DFT results

GGA-PBEsol gives Cs2SeBr6 (Fm-3m) a density of 4.489 g cm⁻³, an average distance from each atom to its closest neighbor of 2.844 Å, a cell parameter a of 10.68 Å and a mean Cs-site bond distance (CN = 12) of 3.779 Å. GGA-PBEsol predicts that CuW2 (Fm-3m) has a density of 15.00 g cm⁻³, an average distance from each atom to its closest neighbor of 2.494 Å, a cell parameter a of 5.759 Å and a mean Cu-site bond distance (CN = 8) of 2.494 Å. r²SCAN gives As2Os2O7 (Fd-3m) a density of 8.647 g cm⁻³, an average distance from each atom to its closest neighbor of 2.015 Å, a cell parameter a of 9.956 Å and a mean As-site bond distance (CN = 2) of 2.155 Å. GGA-PBE gives Ca2BiTaO6 (P4/mmm) a density of 6.168 g cm⁻³, an average distance from each atom to its closest neighbor of 2.231 Å, a cell parameter a of 4.242 Å, a lattice constant c of 8.469 Å and a mean Ca-site bond distance (CN = 12) of 3.001 Å. r²SCAN predicts that MgB (P63/mmc) has a density of 2.214 g cm⁻³, an average distance from each atom to its closest neighbor of 2.060 Å, a cell parameter a of 4.345 Å, a lattice constant c of 3.222 Å and a mean Mg-site bond distance (CN = 3) of 2.509 Å. GGA-PBEsol gives Fe4Ir4La3B6 (Fmm2) a density of 11.21 g cm⁻³, an average distance from each atom to its closest neighbor of 2.222 Å, a cell parameter a of 5.378 Å, a b-axis length of 9.668 Å, a lattice constant c of 16.79 Å and a mean Ir-site bond distance (CN = 4) of 2.201 Å. GGA-PBEsol predicts that CoMnB2 (P21/m) has a density of 7.156 g cm⁻³, an average distance from each atom to its closest neighbor of 1.954 Å, a cell parameter a of 3.976 Å, a b-axis length of 3.011 Å, a lattice constant c of 5.252 Å and a cell angle beta (conventional cell) of 90.61 °. GGA-PBEsol gives fcc Zn a density of 7.650 g cm⁻³, an average distance from each atom to its closest neighbor of 2.718 Å, a cell parameter a of 3.843 Å and a mean Zn-site bond distance (CN = 12) of 2.718 Å. In the lab, Zn (hcp, P63/mmc) shows a density of 7100 kg/m³ (293 K). GGA-PBE predicts that TiAlN (I-4m2) has a density of 4.095 g cm⁻³, an average distance from each atom to its closest neighbor of 2.025 Å, a cell parameter a of 4.212 Å, a lattice constant c of 8.126 Å and a mean Al-site bond distance (CN = 3) of 2.086 Å. GGA-PBEsol gives PdCo3GeSi3 (Pm) a density of 7.322 g cm⁻³, an average distance from each atom to its closest neighbor of 2.290 Å, a cell parameter a of 5.278 Å, a b-axis length of 3.160 Å, a lattice constant c of 5.985 Å and a cell angle beta (conventional cell) of 90.51 °. GGA-PBEsol predicts that L11 CuNi has a density of 9.418 g cm⁻³, an average distance from each atom to its closest neighbor of 2.474 Å, a cell parameter a of 2.474 Å, a lattice constant c of 12.20 Å and a mean Ni-site bond distance (CN = 12) of 2.479 Å. rev-vdW-DF2 gives W2SSe3 (P3m1) a density of 8.850 g cm⁻³, an average distance from each atom to its closest neighbor of 2.504 Å, a cell parameter a of 3.268 Å and a lattice constant c of 25.83 Å. GGA-PBEsol gives InTaScC (P3m1) (P3m1 configuration, 17% heteroatomic pairs) a density of 8.935 g cm⁻³, an average distance from each atom to its closest neighbor of 2.417 Å, a cell parameter a of 3.211 Å and a lattice constant c of 29.37 Å. DFT-LDA predicts that PtWSi (Cmcm) has a density of 15.56 g cm⁻³, an average distance from each atom to its closest neighbor of 2.552 Å, a cell parameter a of 4.293 Å, a b-axis length of 8.807 Å, a lattice constant c of 4.597 Å and a mean Pt-site bond distance (CN = 10) of 2.710 Å. GGA-PBEsol gives Ga3P2As (I-4m2) a density of 4.580 g cm⁻³, an average distance from each atom to its closest neighbor of 2.376 Å, a cell parameter a of 3.899 Å, a lattice constant c of 16.50 Å and a mean Ga-site bond distance (CN = 4) of 2.386 Å. GGA-PBEsol predicts that CdSbSnCl (Pmmn) has a density of 6.188 g cm⁻³, an average distance from each atom to its closest neighbor of 3.002 Å, a cell parameter a of 3.990 Å, a b-axis length of 4.282 Å, a lattice constant c of 12.20 Å and a mean Cl-site bond distance (CN = 4) of 3.055 Å. GGA-PBEsol predicts that RbLiBi2O6 (R32) has a density of 7.189 g cm⁻³, an average distance from each atom to its closest neighbor of 2.178 Å, a cell parameter a of 5.791 Å, a lattice constant c of 14.46 Å and a mean Rb-site bond distance (CN = 3) of 2.616 Å. GGA-PBEsol predicts that Sn2BiNbO6 (Pmm2) has a density of 6.476 g cm⁻³, an average distance from each atom to its closest neighbor of 2.056 Å, a cell parameter a of 3.837 Å, a b-axis length of 7.919 Å, a lattice constant c of 5.361 Å and a mean Sn-site bond distance (CN = 8) of 2.710 Å. GGA-PBEsol predicts that WVTaC2 (R3m) has a density of 12.95 g cm⁻³, an average distance from each atom to its closest neighbor of 2.106 Å, a cell parameter a of 3.020 Å, a lattice constant c of 21.43 Å and a mean Ta-site bond distance (CN = 3) of 2.139 Å. GGA-PBEsol gives Sn3HfO8 (I-42m) a density of 8.110 g cm⁻³, an average distance from each atom to its closest neighbor of 2.024 Å, a cell parameter a of 5.044 Å, a lattice constant c of 10.66 Å and a mean Sn-site bond distance (CN = 4) of 2.026 Å. GGA-PBE gives Sn2CGe (P63mc) a density of 5.911 g cm⁻³, an average distance from each atom to its closest neighbor of 2.348 Å, a cell parameter a of 3.952 Å, a lattice constant c of 13.38 Å and an average Sn-site bond length (first coordination sphere) of 2.328 Å. GGA-PBEsol gives Al2Cd2Li (P4/nmm) a density of 4.537 g cm⁻³, an average distance from each atom to its closest neighbor of 2.768 Å, a cell parameter a of 4.032 Å, a lattice constant c of 12.87 Å and an average Cd-site bond length (first coordination sphere) of 2.867 Å. GGA-PBE gives FeCo2Ni (P4/mmm) a density of 8.700 g cm⁻³, an average distance from each atom to its closest neighbor of 2.479 Å, a cell parameter a of 2.479 Å, a lattice constant c of 7.220 Å and a mean Co-site bond distance (CN = 12) of 2.504 Å. DFT-LDA gives ScLaN2 (P4/mmm) a density of 5.999 g cm⁻³, an average distance from each atom to its closest neighbor of 2.445 Å, a cell parameter a of 3.464 Å, a lattice constant c of 4.889 Å and a mean Sc-site bond distance (CN = 6) of 2.448 Å. GGA-PBEsol predicts that AlBNSb (Pmm2) has a density of 5.021 g cm⁻³, an average distance from each atom to its closest neighbor of 1.886 Å, a cell parameter a of 2.762 Å, a b-axis length of 3.791 Å, a lattice constant c of 5.481 Å and a mean Sb-site bond distance (CN = 2) of 2.409 Å. r²SCAN gives BiInAg4 (P-6m2) a density of 9.925 g cm⁻³, an average distance from each atom to its closest neighbor of 2.838 Å, a cell parameter a of 4.912 Å, a lattice constant c of 6.047 Å and an average Ag-site bond length (first coordination sphere) of 3.139 Å. GGA-PBEsol predicts that MgZn5S6 (P3m1) has a density of 3.809 g cm⁻³, an average distance from each atom to its closest neighbor of 2.327 Å, a cell parameter a of 3.817 Å, a lattice constant c of 18.78 Å and a mean Mg-site bond distance (CN = 4) of 2.405 Å. GGA-PBEsol predicts that Al2CoLa3O9 (P4/mmm) has a density of 6.949 g cm⁻³, an average distance from each atom to its closest neighbor of 2.037 Å, a cell parameter a of 3.772 Å, a lattice constant c of 11.31 Å and a mean Co-site bond distance (CN = 6) of 1.886 Å. GGA-PBEsol gives W3MoS12 (P4) a density of 4.464 g cm⁻³, an average distance from each atom to its closest neighbor of 2.185 Å, a cell parameter a of 5.782 Å, a lattice constant c of 11.48 Å and an average S-site bond length (first coordination sphere) of 2.256 Å. GGA-PBE predicts that fluorite-type Ga2Pt (Fm-3m) (remark: doubtful) has a density of 10.24 g cm⁻³. GGA-PBEsol predicts that Ga2Zn3Au3 (Amm2) has a density of 12.08 g cm⁻³, an average distance from each atom to its closest neighbor of 2.638 Å, a cell parameter a of 4.916 Å, a b-axis length of 5.727 Å, a lattice constant c of 9.047 Å and a mean Au-site bond distance (CN = 12) of 2.839 Å. r²SCAN gives BeSeO4 (I-4) a density of 3.270 g cm⁻³, an average distance from each atom to its closest neighbor of 1.628 Å, a cell parameter a of 4.660 Å, a lattice constant c of 7.108 Å and a mean Se-site bond distance (CN = 4) of 1.641 Å.